First-principles data

- MoNi2 [Cmcm]: r²SCAN electron-phonon coupling constant λ 0.211, electron mean free path at room temperature 9.111 nm